- platinum [Fm3̄m, #225], adsorbed S* on the (111) facet, surface: vicinal (332) (unreconstructed), step: B (close-packed, triangular microfacet), terrace width: 12.8 Å, coverage: 1 S/8.3 Å of step, site: mid-terrace hcp hollow, coordination: 3 Pt_terrace: DFT (PBEsol) (remark: not checked against measurements; on a coarse k-mesh; may be a saddle) site energy referenced to the most favourable position at the centre of the terrace 0.18 eV
- copper [Fm3̄m, #225], adsorbed F* on the (111) facet, F adsorption midway between close-packed steps (type B, triangular microfacet), 1-fold coordinated by terrace Cu, F–F spacing 7.6 Å in the step direction, unreconstructed vicinal (332) with 11.7 Å terraces: DFT (PBEsol) (remark: not checked against measurements; on a coarse k-mesh; may be a saddle) site energy referenced to the most favourable position at the centre of the terrace 0.52 eV
- Ru [P63/mmc], adsorbed atomic H on the (0001) surface, unreconstructed, with the A step (close-packed, with a square microfacet), on the vicinal (01-19) surface with terraces 10.5 Å wide on average, between A and B steps in turn, one H per 8.1 Å of step, with H in the terrace's middle, bonded to 1 Ru of the terrace: DFT (PBEsol) (remark: not checked against measurements; on a coarse k-mesh; may be a saddle) site energy referenced to the most favourable position at the centre of the terrace 0.49 eV